Neutral antisite C on the Sn sublattice (C_Sn) in Nb2CSn MAX phase [P6_3/mmc] (periodic cell with 32 atoms) was studied in DFT (PBEsol), where its average outward movement of the atoms coordinating the defect site equals -0.034 angstrom and its maximum host-atom displacement Δr_max equals 0.130 angstrom.
Within DFT-LDA, a neutral Mg vacancy in MgCuO2 [I41/amd] (32-atom cell) is found to have an average outward movement of the atoms coordinating the defect site of 0.176 angstrom and a maximum host-atom displacement Δr_max of 0.420 angstrom.
A neutral missing S atom (v_S) (site 3 of 3) in S1 Se1 Zn2 [P3m1] (periodic cell with 36 atoms) was studied in DFT (PBE), where its average outward movement of the atoms coordinating the defect site equals -0.057 angstrom and its maximum host-atom displacement Δr_max equals 0.782 angstrom.
Within DFT (r2SCAN), a neutral missing Sr atom (v_Sr) in orthorhombic perovskite SrHfO3 [Pnma] (periodic cell with 40 atoms) is found to have an average outward movement of the atoms coordinating the defect site of 0.192 angstrom and a maximum host-atom displacement Δr_max of 0.357 angstrom.
Within DFT (r2SCAN), a neutral missing Ga atom (v_Ga) (site 1 of 4) in Al3 Ga4 N8 Sc1 [Pm] (periodic cell with 32 atoms) (remark: doubtful: the cell, or its vacuum, may be too small for this result) is found to have an average outward movement of the atoms coordinating the defect site of 0.400 angstrom and a maximum host-atom displacement Δr_max of 0.799 angstrom.
A neutral missing B atom (v_B) in B1 C1 Li1 [P6_3/mmc] (periodic cell with 54 atoms) was studied in DFT (PBE), where its average outward movement of the atoms coordinating the defect site equals 0.170 angstrom and its maximum host-atom displacement Δr_max equals 0.170 angstrom.
A neutral missing Zn atom (v_Zn) (site 3 of 3) in Cd1 Mg2 S6 Zn3 [P3m1] (periodic cell with 36 atoms) was studied in DFT-LDA, where its average outward movement of the atoms coordinating the defect site equals -0.067 angstrom and its maximum host-atom displacement Δr_max equals 0.377 angstrom.
Within DFT (r2SCAN), a neutral missing N atom (v_N) (next to 6 Hf) in Hf3 N4 Zr1 [Pm-3m] (periodic cell with 32 atoms) is found to have an average outward movement of the atoms coordinating the defect site of -0.035 angstrom and a maximum host-atom displacement Δr_max of 0.045 angstrom.
Neutral antisite Ge on the Sn sublattice (Ge_Sn) in Ge1 O4 Sn1 [P2_1/c] (periodic cell with 24 atoms) was studied in DFT (PBE), where its average outward movement of the atoms coordinating the defect site equals -0.101 angstrom and its maximum host-atom displacement Δr_max equals 0.114 angstrom.
A neutral missing Al atom (v_Al) in Al1 Ga1 P2 [I-42d] (periodic cell with 32 atoms) was studied in DFT (PBEsol), where its average outward movement of the atoms coordinating the defect site equals -0.124 angstrom and its maximum host-atom displacement Δr_max equals 0.141 angstrom.
A neutral missing Si atom (v_Si) (site 2 of 3) in Ge3 N8 Si3 [Pm] (periodic cell with 28 atoms) was studied in DFT (PBEsol), where its average outward movement of the atoms coordinating the defect site equals 0.160 angstrom and its maximum host-atom displacement Δr_max equals 0.228 angstrom.
Within DFT (PBE), a neutral missing Si atom (v_Si) (next to 9 Si, 2 Ti and 3 Zr) in Si4 Ti1 Zr1 [F222] (periodic cell with 36 atoms) is found to have an average outward movement of the atoms coordinating the defect site of -0.012 angstrom and a maximum host-atom displacement Δr_max of 0.093 angstrom.
Within DFT (PBEsol), a neutral missing In atom (v_In) (site 2 of 4) in As3 Ga1 In4 P2 [Cm] (periodic cell with 30 atoms) is found to have an average outward movement of the atoms coordinating the defect site of -0.412 angstrom and a maximum host-atom displacement Δr_max of 0.481 angstrom.
A neutral Nb vacancy (3-fold site) in TaNb2VC3 [R3m] (28-atom cell) was studied in DFT (PBE), where its average outward movement of the atoms coordinating the defect site equals 0.002 angstrom and its maximum host-atom displacement Δr_max equals 0.137 angstrom.
A neutral Li-on-Si antisite (next to 3 Li and 4 Si) in Li2ZnSi3 [Cm] (24-atom cell) was studied in DFT (PBE), where its average outward movement of the atoms coordinating the defect site equals -0.148 angstrom and its maximum host-atom displacement Δr_max equals 0.554 angstrom.
Within DFT (PBEsol), a neutral Cs vacancy in CsOs2O6 [I41/amd] (36-atom cell) is found to have an average outward movement of the atoms coordinating the defect site of 0.059 angstrom and a maximum host-atom displacement Δr_max of 0.174 angstrom.